Computed values

PBEsol ΔSCF on r2SCAN+rVV10 geometries run on uncovered (111) face of In2O3 in its bixbyite form, O atom (in C5H7O2; bonded to C, and to In of the surface; one of 2 alike) of reacted acetylacetone (enol) (split into C5H7O2 (on In) and H (on O)), coverage = 0.56/nm2 (remark: not checked against measurements; other products may be lower) finished: core-level O 1s binding-energy shift (relative to O bonded to C in gaseous Hacac) = -0.57 eV
r2SCAN ΔSCF run on non-crystalline In–Ga–Zn oxide with [In]:[Ga]:[Zn] = 10:1:1, O atom (neighbours In at 2.11 Å (which has 6 O), In at 2.12 Å (4 O), Zn at 2.13 Å (4 O), In at 2.28 Å (3 O); 3.35 Å from the defect) at an O vacancy (charge 0; the missing O was bonded to 3 In; nearest metals In at 1.3 Å, In at 1.9 Å, In at 2.5 Å, In at 3.6 Å and In at 3.6 Å) (remark: not checked against measurements; a learned potential made the glass; includes a lasting rearrangement of the glass) finished: core-level O 1s binding-energy shift (relative to its element's mean in the defect-free film) = 0.49 eV
PBEsol ΔSCF on r2SCAN geometries run on alpha-quartz silicon(IV) oxide, fluorine dopant on an oxygen site complexed with a silicon-site vacancy, charge -3, atom: O with 1 Si at 1.54 Å, 1.8 Å from the defect (remark: such values missed their lab check; an unsure alignment) finished: core-level O 1s binding-energy shift (relative to the perfect crystal) = -6.10 eV
r2SCAN ΔSCF run on amorphous gallium zinc oxide with an atomic Ga:Zn ratio of 1:2, O atom (neighbours Zn at 1.86 Å (which has 3 O), Ga at 1.87 Å (4 O), Ga at 1.97 Å (4 O); 2.21 Å from the defect) at an O vacancy (charge +2; the missing O was bonded to 1 Ga and 3 Zn; nearest metals Ga at 2.1 Å, Zn at 2.2 Å, Zn at 2.4 Å, Zn at 3.1 Å and Zn at 3.1 Å) (remark: not checked against measurements; a learned potential made the glass; without the cell's charged background, about 0.2 eV higher per unit of positive charge) finished: core-level O 1s binding-energy shift (relative to its element's mean in the defect-free film) = 0.61 eV